Simulation summary

PET-OMat-S (machine-learned potential) predicts that AlGaIn2Zr4 (space group Cmmm) ((001) in-plane biaxial strain of -1%) has an energy relative to the unstrained cell of 2.036 meV/atom and a mean in-plane stress, positive in tension of -1.590 GPa.